Simulation summary

When InCuS2 (roquesite, I-42d) is measured, the density is 4.74 g/cm³ (X-ray density). Calculations on trigonal InCuS2 (P3m1, No. 156) with DFT-PBE yield a volumetric mass density of 4.582 g/cm^3, an avg. NN distance rNN of 2.377 Å, an a of 3.948 Å, a unit cell dimension c of 6.512 Å and a min. NN distance for Cu of 2.329 Å.